PBEsol gives ZnHgSSe [Cc, monoclinic] a shear modulus (VRH average) of 22.28 GPa, an E_VRH of 59.82 GPa, a highest phonon frequency at q = 0 for the cell used in the calculation of 307.6 1/cm, a formation energy referenced to the I-42d phases of Hg2SSe and Zn2SSe of 6.877 meV atom⁻¹, a Poisson's ratio (Hill) of 0.342 and a speed of sound (longitudinal, polycrystalline) of 3.742 km/s.